Simulation summary

With PBEsol, we obtain for NbOI$_2$-type NbOCl$_2$ monolayer, uncharged 180° domain wall (at +4% strain along the metal-oxygen chain axis with the other axis held, started between two pairs of chains, two walls per 4 cells) (remark: not checked against measurements; the wall may be at a saddle, and functionals differ widely) a domain-wall energy per unit length (negative when stripes are favoured) of 0.92 meV/Å, a domain-wall width from the steepest row-to-row gradient of 3.7 Å and a maximum polar displacement within a domain as a fraction of the single-domain value of 1.